Calculated properties

1. Ru2Ga3 (I4/mmm), -0.75% uniaxial strain along [100]: r2SCAN DOS within ~0.2 eV of E_F 0.338 states/eV per atom, energy difference ΔE with respect to the unstrained lattice 0.573 meV atom⁻¹, uniaxial stress (tension positive) -1.789 GPa
2. CaPdAuAg (I-4m2, tetragonal): GAM DOS within ~0.2 eV of E_F 0.283 states/eV per atom, Fermi-surface average of v_F 8.723 10⁵ m/s, intraband plasma frequency ω_p (isotropic average) 5.583 eV, ħω_p,ab 5.385 eV, ω_p ∥ c 5.960 eV, direction-averaged resistivity scaling figure of merit (ρ_0λ) 14.33 10⁻¹⁶ Ω m²
3. Cu4PtAl5 (P4/mmm, tetragonal), at the lattice parameters of Ir4PtAl5: PBEsol DOS within ~0.2 eV of E_F 0.305 states/eV per atom
4. RuMn (R-3m, rhombohedral): HSE06 (remark: not the ground state; doubtful) DOS within ~0.2 eV of E_F 0.995 states/eV per atom, Fermi-surface average of v_F 4.592 10⁵ m/s